DFT results

LAK + defect scattering theory run on VSi2 (space group P6222), off-center H on Si's site (remark: not checked against measurements; only the initial slope, as a whole at.% may add far less; another form has nearly the same energy) finished: Δρ0,avg/c in the dilute limit = 47.9 μΩ cm per at.%
HISS run on baddeleyite-type HfO₂, oxygen-site arsenic, O sublattice position coordinated by 3 Hf atoms, mean separation 2.08 Å, total spin magnetization 1 μB (charge state 0), 0 μB (charge state -1) (remark: one charge is never the lowest (negative U); the host also self-traps holes; such values missed their lab check) finished: emission bandwidth at 0 K for hole capture by a center of charge -1 = 0.50 eV
rev-vdW-DF2//r2SCAN+rVV10 run on amorphous Al2O3 with 7.2 OH per nm², reaction [C2H5O]* + Mo(NtBu)2(NMe2)2 → NMe2* + [C2H5O]Mo(NtBu)2(NMe2) (Mo(NtBu)2(NMe2)2 = bis(tert-butylimido)bis(dimethylamido)molybdenum) at a full inhibitor layer of ethanol (bound by EtOH + OH* → C2H5O* + H2O; 5.4 per nm²), 1.11 nm² cell (remark: not checked against measurements; in the adsorbed product the ligand only bridges to the surface; one patch of a glass that a learned potential made; the slab has a lower form) finished: reaction energy from the separated reactants to the adsorbed products = 0.92 eV
rev-vdW-DF2 run on PF₃ overlayer on the Si-terminated (011) face of PtSi (b < a < c axis setting), surface cell area 1.58 nm² finished: work function of the adsorbate-covered surface at 0.6 per nm² = 5.03 eV, average net Bader charge on each adsorbate at 0.6 nm^-2 = 0.10 e, work function of the adsorbate-covered surface at 5.1 per nm² = 5.63 eV, average net Bader charge on each adsorbate at 5.1 nm^-2 = -0.05 e
PBE0-D3(BJ)//ωB97X-D3(BJ) run on gaseous IrOBr4⁺, singlet, rearranged, cation of: tetrabromooxoiridium finished: ΔE(singlet → triplet) excluding zero-point energy = 0.30 eV
PBE0-D3(BJ)//ωB97X-D3(BJ) run on gas-phase electron-impact dissociative ionization e + PCl₃ → PCl₂⁺ + Cl + 2e (remark: not checked against measurements) finished: thermochemical onset at 0 K = 11.94 eV
RPBE on rescaled r2SCAN geometries run on cubic AlRu (space group Pm3̄m), isolated 0.75 nm thick (100) slab, conduction along [011] at 300 K, ordered array of 5.6 nitrogen adatoms per nm² on the upper face of 5 atomic layers ending in aluminum on both sides (remark: not checked against measurements) finished: ballistic Landauer conductance per unit width at μ − EF = -0.2 eV = 8.32 G₀/nm, ballistic Landauer conductance per unit width at μ − EF = -0.1 eV = 7.50 G₀/nm, ballistic Landauer conductance per unit width at μ − EF = +0.1 eV = 6.12 G₀/nm, ballistic Landauer conductance per unit width at μ − EF = +0.2 eV = 5.17 G₀/nm
r2SCAN + Landauer transport run on the (40-41)[1-210] symmetric tilt grain boundary in hcp Ru (remark: this method missed its lab check; may not be converged) finished: RA product = 0.611 fΩ m², mean reflection coefficient for electrons = 46.9 %, G/A (Landauer) = 0.7674 ×10¹⁵ S/m²